Simulation summary

r²SCAN gives ScCu3 in I4/mmm, tetragonal a calculated band gap of 0.0 eV.
GGA-PBEsol predicts that ZnMgTe2 in P-4m2, tetragonal ((100) in-plane biaxial strain of +1.5%, no out-of-plane cell relaxation) has an energy relative to the unstrained cell of 3.514 meV/atom and a mean in-plane stress, positive in tension of 1.422 GPa.
LDA predicts that Au3Cu in Pm-3m (-1% biaxial strain in the (110) plane) (remark: doubtful: the k-mesh, or the interpolation on it, may be too coarse) has a density of states within about 0.2 eV of the Fermi level of 0.284 states/eV per atom and a mean Fermi velocity of 8.473 10⁵ m/s.
GAM predicts that ZnMgHg4Se4Te2 in C222, orthorhombic has a calculated band gap of 0.0 eV.